Simulation summary

According to HSE06 hybrid DFT, a near-interface O vacancy complexed with 2 F atoms at o-HfO2(100)/a-SiO2 (in o-HfO2, 0.3 Å away from interface 1) (remark: one site in one model; shallow levels aren't counted) has a q_stable at E_F = E_VBM of orthorhombic HfO2 of 2 e and a lowest-formation-energy charge state at the CBM of orthorhombic HfO2 of 0.00 e.